{"compound": "clean Co(0001) surface", "system": "recoil ejection of Co from the surface, kick along the outward normal to the outermost Co, 9 Co-Co bonds to the surface, 0.63 nm² cell at 0 K", "method": "PBEsol on r²SCAN geometries", "remark": "the same calculation in r2SCAN missed its lab check on differences between elements' cohesive energies", "frozen-atom removal energy (to take neutral Co far away with every atom frozen) [eV]": 7.31}
{"compound": "AlN(0001) with 75% OH and 25% H₂O on the top-layer Al sites", "system": "F atom (no bond to the surface; accepting 3 H bonds from O) of reacted HF (split into F (with no bond to the surface) and H (on O)), adsorbate coverage of 1.00 per nm²", "method": "HSE06 ΔSCF on r²SCAN+rVV10 geometries", "remark": "its lab check passed, but had no case like this; the slab has an unscreened polarization field; the surface is metastable, as it has a lower form; the slab's own field lowers the top's lines by roughly 0.55 eV against the substrate's; other products may be lower", "core-level F 1s binding energy (from the vacuum level of the adsorbate-free surface, calibrated to one measured line) [eV]": 689.12}
{"compound": "the aqueous cleavage of the Si-N bond of SiF3-NHCH3 (a cluster model of SiCN) by H3PO4", "system": "3 further explicit waters, etchant at 1 mol/L, associative path", "method": "LC-ωPBE-D3(BJ)/SMD//B3LYP-D4", "remark": "this method missed its lab check", "Gibbs energy of the reactant complex relative to the separated reactants (25 °C) [kJ/mol]": 31.8, "Gibbs energy of the first intermediate relative to the separated reactants (adduct, 25 °C) [kJ/mol]": 10.3, "Gibbs energy of the second transition state relative to the separated reactants (2 H transfers, 25 °C) [kJ/mol]": 12.6, "Gibbs energy of the second intermediate relative to the separated reactants (adduct, 25 °C) [kJ/mol]": -48.6, "Gibbs energy of the third transition state relative to the separated reactants (Si-O forms, 25 °C) [kJ/mol]": -33.5, "Gibbs energy of the third intermediate relative to the separated reactants (adduct, 25 °C) [kJ/mol]": -68.1}
{"compound": "hexagonal lanthanum(III) oxide", "system": "Zr–N defect pair (Zr_La–N_O), charge +1, spin 1/2, on the O site with 6 La at a mean 2.73 Å, about C1 symmetry, nucleus: Zr with 5 O at 2.05 to 2.22 Å and 1 N at 2.34 Å, part of the defect, 2.34 Å from the atom with the most spin", "method": "hybrid DFT (HSE06)", "remark": "this charge is never the stable one; the isotropic part is numerically unsure by about 3 MHz; the isotropic part lacks core polarization", "isotropic ⁹¹Zr hyperfine coupling a [MHz]": 8.81}
{"compound": "aqueous conversion of [Zr(C6H5O3)(OH)(H2O)4]²⁺ (pentagonal bipyramidal, singlet, ligand bound by 1 carbonyl O and 1 phenolic O) to [Zr(C6H5O3)(OH)(H2O)5]²⁺ (dodecahedral, singlet, ligand bound by 1 carbonyl O and 1 phenolic O)", "system": "balanced by liquid water; ligand, in any protonation state: maltolate", "method": "PBE0-D3(BJ)/SMD//B3LYP-D4 with no outer waters", "remark": "not checked against measurements", "standard Gibbs energy change at 25 °C [kJ/mol]": 22.4}
{"compound": "[Ti(NO₃)(H₂O)₅]²⁺(aq)", "system": "pentagonal bipyramidal, doublet, ligand bound by 2 O; ligand, in any protonation state: nitrate", "method": "B3LYP-D4/C-PCM with no outer waters", "O-H bond length of the most positive H [Å]": 0.972, "zero-point energy [kJ/mol]": 369.1, "coordination number of Ti": 7}
{"compound": "Al(CH₃CH(CH₂)CH₃)2(CH₂CHCH₂)/Al-terminated Ni₂Al₃(101̄1)", "method": "RPBE//rev-vdW-DF2", "remark": "the same calculation in rev-vdW-DF2 missed its lab check; some starts fell apart, so it may be short-lived", "adsorption energy (negative if bound) [eV]": -0.79, "formation energy (against Al(s), CH4(g) and H2(g)) [eV]": 9.34}
{"compound": "bare NiAl(110)", "system": "ordered monolayer of the phosphonic acid C12H24F3O3P (R-PO(OH)2 → RPO3H* + ½ H2, R = 12,12,12-trifluorododecyl), 4.33 molecules per nm², 1 per cell", "method": "optB88-vdW on rev-vdW-DF2 geometries", "remark": "this kind of calculation missed its lab check; such changes were mostly too negative; noisy by about 0.05 eV", "change in work function on coating [eV]": -0.17}